Crystal & Symmetry & Case & Functional & Remark & Result \\
\hline
GeTe & R3m & polar rhombohedral structure, in tension along [10-1-1], other stresses relaxed & r2SCAN & - & min. phonon freq. (8.8% tensile strain, small-supercell q-points, excl. Γ acoustic modes, imaginary if < 0) 0.88 THz \\
cubic Nb & #229 & shear plane (110), shear direction [001], remaining stresses zero & r2SCAN & the structure may change to another form before the highest stress; past the first instability in r2SCAN & minimum phonon frequency over q-points commensurate with a small supercell at a shear strain of 35% (excluding acoustic modes at Γ, imaginary given as negative) -1.16 THz \\
CuAl2 & I4/mcm & C16 structure, in tension along [001], other stresses relaxed & r2SCAN & - & min. phonon freq. (5.6% tensile strain, small-supercell q-points, excl. Γ acoustic modes, imaginary if < 0) 3.15 THz \\
TiAl & P4/mmm & L10 structure, in shear on (001) along [100], other stresses relaxed & r2SCAN & run without spin, though a magnetic state lies lower at the highest stress & minimum phonon frequency over q-points commensurate with a small supercell at a shear strain of 14% (excluding acoustic modes at Γ, imaginary given as negative) 1.30 THz; minimum phonon frequency over q-points commensurate with a small supercell at a shear strain of 17.5% (excluding acoustic modes at Γ, imaginary given as negative) 0.81 THz \\
cubic ZrN & #225 & shear plane (111), shear direction [$\bar{1}$$\bar{1}$2], remaining stresses zero & r2SCAN & - & minimum phonon frequency over q-points commensurate with a small supercell at a shear strain of 14% (excluding acoustic modes at Γ, imaginary given as negative) 2.32 THz; minimum phonon frequency over q-points commensurate with a small supercell at a shear strain of 17.5% (excluding acoustic modes at Γ, imaginary given as negative) 1.53 THz \\
cubic Pt & #225 & stretched along [111], otherwise unconstrained & r2SCAN & a lower, probably false magnetic state was set aside & min. phonon freq. (2.5% tensile strain, small-supercell q-points, excl. Γ acoustic modes, imaginary if < 0) 1.83 THz \\
cubic AuAl$_2$ & #225 & fluorite structure, (111)[11$\bar{2}$] shear, other stress components relaxed & r2SCAN & past the first instability in r2SCAN & minimum phonon frequency over q-points commensurate with a small supercell at a shear strain of 21% (excluding acoustic modes at Γ, imaginary given as negative) 1.12 THz \\
Ge3N4 & P63/m & β-Si3N4-type structure, in shear on (0001) along [-12-10], other stresses relaxed & r2SCAN & - & lowest Γ-point optical mode frequency at a shear strain of 24.5% (imaginary frequencies given as negative) 2.71 THz \\
cubic BP & #216 & stretched along [110], otherwise unconstrained & r2SCAN & - & min. phonon freq. (15% tensile strain, small-supercell q-points, excl. Γ acoustic modes, imaginary if < 0) 7.33 THz; min. phonon freq. (20% tensile strain, small-supercell q-points, excl. Γ acoustic modes, imaginary if < 0) 6.66 THz \\
PtAl2 & Fm-3m & fluorite-type structure, under a constant hydrostatic tension of 2 GPa, in shear on (001) along [110], other stresses relaxed, stress and strain counted from the hydrostatic state & r2SCAN & - & minimum phonon frequency over q-points commensurate with a small supercell at a shear strain of 10.5% (excluding acoustic modes at Γ, imaginary given as negative) 0.45 THz \\
trigonal SnS$_2$ & #164 & 1T polytype, shear on the (0001) plane along [1$\bar{1}$00], all other stress components relaxed & r²SCAN+rVV10 & the indices depend on the axes' setting, which may be turned 180° about c from the usual one & minimum phonon frequency over q-points commensurate with a small supercell at a shear strain of 7% (excluding acoustic modes at Γ, imaginary given as negative) 1.66 THz \\
hexagonal WC & #187 & WC-type, (10$\bar{1}$1)[$\bar{1}$2$\bar{1}$0] shear, other stress components relaxed & r2SCAN & - & minimum phonon frequency over q-points commensurate with a small supercell at a shear strain of 17.5% (excluding acoustic modes at Γ, imaginary given as negative) 3.62 THz \\